First-principles data

MACE-MPA-0 (machine-learned potential) gives hexagonal TaN (space group P$\bar{6}$2m, #189) a total energy with respect to the WC structure type of 62.31 meV per atom.